Simulation summary

DFT (LDA) gives Br6K2LiSc [P4/mcc] an energy relative to the I4/m order of 30.71 meV/atom.